First-principles data

V2TcCo3Si2 in Pn-3m, temperature: 300 / Boltzmann equation in r2SCAN (remark: without scattering by electrons or spins; metallic, and in good metals electrons carry most of the heat; the lattice part leaves out scattering by electrons, so may be too high) / mean lattice thermal conductivity at 300 K by the Boltzmann equation in r2SCAN 17.67 W/(m K) / lattice thermal conductivity in its worst direction at 300 K by the Boltzmann equation in r2SCAN 17.67 W/(m K) / ratio of the best direction's lattice thermal conductivity to the worst's at 300 K by the Boltzmann equation in r2SCAN 1.00